DFT results

We ran r²SCAN on tetragonal Mo₂Hf₃N₃ (space group I4/mmm) and found that its cell volume per atom is 12.8 Å³/atom.